Simulation summary

Within rev-vdW-DF2, the reaction SiF* + H* → HF* + Si* on Si-terminated C54-TiSi2(111) (remark: a lower path, on which other bonds change too, may exist) is found to have a d(F–Si) at the transition state for the bond being cleaved of 2.01 Å, a TS F···H distance (bond formation) of 1.14 Å, a ν_imag of the transition state (magnitude, slab frozen) of 653 cm^-1, a Q_ads^TS (Bader, net) of -0.08 e and a ΔZPE‡ (forward) of -0.09 eV.